DFT results

r2SCAN gives ScNiSn intermetallic [#62] an unscreened Drude ħω_p of 3.62 eV, a minimum Drude plasma frequency over polarization directions of 3.12 eV, a lowest plasmon energy ħω_pl of 15.44 eV, an absorptance averaged over the solar spectrum in the opaque limit of 49 %, a VLT (10 nm film) of 29 % and a spectral width of the hyperbolic regime of 0.00 eV.
r2SCAN predicts that MgAg₄Ga₃ intermetallic [#12] has an unscreened Drude ħω_p of 7.15 eV, a minimum Drude plasma frequency over polarization directions of 6.47 eV, a lowest plasmon energy ħω_pl of 10.02 eV, a Q_LSP (−ε′/ε″) at 633 nm of 1.4, an absorptance averaged over the solar spectrum in the opaque limit of 18 % and a VLT (10 nm film) of 20 %.
r2SCAN predicts that Nb₂GaB (niobium gallium boride) [#194] has an unscreened Drude ħω_p of 3.53 eV, a minimum Drude plasma frequency over polarization directions of 3.34 eV, a lowest plasmon energy ħω_pl of 19.64 eV, an absorptance averaged over the solar spectrum in the opaque limit of 49 %, a VLT (10 nm film) of 25 % and a spectral width of the hyperbolic regime of 0.00 eV.
r²SCAN+rVV10 gives SbTeU [#129] an unscreened Drude ħω_p of 3.67 eV, a minimum Drude plasma frequency over polarization directions of 0.55 eV, a lowest plasmon energy ħω_pl of 15.90 eV, an absorptance averaged over the solar spectrum in the opaque limit of 53 %, a VLT (10 nm film) of 49 % and a spectral width of the hyperbolic regime of 0.37 eV.